formula, symmetry, system, functional, remark, result
intermetallic Ru2PtNi, R3m, "(11-20) facet, film thickness 6.7 Å", DFT-r2SCAN, -, average nearest-neighbor distance 2.496 Å; slab thickness between the outermost nuclei 5.325 Å; shortest interatomic distance 2.409 Å
Cd2Hg2ZnTe5 (cadmium mercury zinc telluride), I-4m2, "(100) facet, film thickness 6.8 Å", DFT-HSE06, -, average nearest-neighbor distance 2.746 Å; slab thickness between the outermost nuclei 5.026 Å; shortest interatomic distance 2.622 Å
intermetallic Zr2Co3Al, P63/mmc, "(10-10) facet, film thickness 4.4 Å", DFT-r2SCAN, -, average nearest-neighbor distance 2.451 Å; slab thickness between the outermost nuclei 3.421 Å; shortest interatomic distance 2.275 Å
Sb2Se3 (antimony(III) selenide), P21/c, "nanosheet, 2 ML", rVV10, -, average nearest-neighbor distance 2.647 Å; thickness t measured between outermost atomic centres 8.373 Å; average layer-to-layer distance 5.150 Å
LaRhGe (lanthanum rhodium germanide), I41md, "(110) facet, film thickness 7.6 Å", DFT-r2SCAN, -, average nearest-neighbor distance 2.575 Å; slab thickness between the outermost nuclei 6.087 Å; shortest interatomic distance 2.384 Å
Na4SnSe4, P-421c, "(001) surface, 14.5 Å film", DFT-r2SCAN, -, average nearest-neighbor distance 2.704 Å; slab thickness between the outermost nuclei 13.69 Å; shortest interatomic distance 2.519 Å
Pt4B (platinum boride), R-3m, "(0001) facet, film thickness 5.3 Å", DFT-r2SCAN, -, average nearest-neighbor distance 2.293 Å; slab thickness between the outermost nuclei 2.958 Å; shortest interatomic distance 2.181 Å
In4AlN2As3, R3m, "(11-20) surface, 7.8 Å film", DFT-r2SCAN, -, average nearest-neighbor distance 2.237 Å; slab thickness between the outermost nuclei 7.126 Å; shortest interatomic distance 1.790 Å
Hf4C2AsS, P-6m2, "(11-20) facet, film thickness 8.4 Å", DFT-r2SCAN, -, average nearest-neighbor distance 2.317 Å; slab thickness between the outermost nuclei 7.611 Å; shortest interatomic distance 2.176 Å
intermetallic Nb6Mo5Cu, Immm, "(001) facet, film thickness 13.5 Å", DFT-r2SCAN, -, average nearest-neighbor distance 2.708 Å; slab thickness between the outermost nuclei 11.29 Å; shortest interatomic distance 2.641 Å
Ba2TiSe4 (barium titanium selenide), I4/mmm, "(100) facet, film thickness 12.3 Å", DFT-r2SCAN, -, average nearest-neighbor distance 2.740 Å; slab thickness between the outermost nuclei 10.54 Å; shortest interatomic distance 2.365 Å
CeTiGe, P4/nmm, "(100) surface, 10.0 Å film", DFT-PBEsol, -, average nearest-neighbor distance 2.748 Å; shortest interatomic distance 2.602 Å
VMo3, Fm-3m, "(110) surface, 4.4 Å film", DFT-r2SCAN, -, average nearest-neighbor distance 2.492 Å; slab thickness between the outermost nuclei 2.020 Å; shortest interatomic distance 2.469 Å
Ti3NiS6 (titanium nickel sulfide), R-3, "(11-20) facet, film thickness 11.5 Å", DFT-r2SCAN, -, average nearest-neighbor distance 2.329 Å; slab thickness between the outermost nuclei 11.26 Å; shortest interatomic distance 2.285 Å
RbNbS3 (rubidium niobium sulfide), Cmc21, "(010) facet, film thickness 12.1 Å", DFT-PBEsol, -, average nearest-neighbor distance 2.524 Å; slab thickness between the outermost nuclei 10.15 Å; shortest interatomic distance 2.252 Å
Pd2Au5Ag2, -, "(001) film, about 8 Å thick (on the ordered crystal's own axes), with Hg for the outermost Au", DFT-PBEsol, -, average nearest-neighbor distance 2.831 Å; thickness t measured between outermost atomic centres 7.257 Å; nearest-neighbour distance from a substitution site to the rest of the slab 2.832 Å
Ga2GeSe, I-42d, "(110) surface, 8.1 Å film", DFT-HSE06, -, average nearest-neighbor distance 2.458 Å; slab thickness between the outermost nuclei 7.069 Å; shortest interatomic distance 2.413 Å
ScPd7Ge2 (scandium palladium germanide), -, "(100)-oriented film, ~8 Å thick, indexed on the ordered crystal's axes, outermost Pd replaced by Ni", DFT-PBEsol, -, average nearest-neighbor distance 2.434 Å; thickness t measured between outermost atomic centres 6.770 Å
intermetallic MnFe3CoNi, P4mm, "(110) facet, film thickness 5.2 Å", DFT-PBEsol, doubtful, average nearest-neighbor distance 2.400 Å; slab thickness between the outermost nuclei 3.660 Å; shortest interatomic distance 2.337 Å
CaY2Te3 (calcium yttrium telluride), -, "(010)-oriented film, thickness ~9 Å, Mg replacing the outermost Ca atoms", DFT-PBEsol, -, average nearest-neighbor distance 2.954 Å; thickness t measured between outermost atomic centres 6.555 Å; nearest-neighbour distance from a substitution site to the rest of the slab 2.886 Å
VTaO4 (vanadium tantalum oxide), P21/c, "(010) facet, film thickness 7.0 Å", DFT-HSE06, -, average nearest-neighbor distance 1.915 Å; slab thickness between the outermost nuclei 6.789 Å; shortest interatomic distance 1.843 Å
Cs2MgBr4 (cesium magnesium bromide), I4/mmm, "(100) facet, film thickness 5.4 Å", DFT-HSE06, -, average nearest-neighbor distance 2.883 Å; slab thickness between the outermost nuclei 4.185 Å; shortest interatomic distance 2.567 Å
YMn2Si (yttrium manganese silicide), R3m, "(11-20) facet, film thickness 11.5 Å", DFT-PBEsol, -, average nearest-neighbor distance 2.412 Å; slab thickness between the outermost nuclei 9.939 Å; shortest interatomic distance 2.166 Å
Nb2Ru, P-3m1, "(10-10) surface, 15.6 Å film", DFT-r2SCAN, -, average nearest-neighbor distance 2.670 Å; slab thickness between the outermost nuclei 14.21 Å; shortest interatomic distance 2.498 Å